First-principles data

HF adsorbed on Mo(110), with half a layer of O in threefold hollows (2×1), coverage 0.89 per nm², intact by rev-vdW-DF2 (remark: at best metastable, as a reacted form is lower in r2SCAN+rVV10) → shortest F(adsorbate)-Mo(surface) bond length 2.44 Å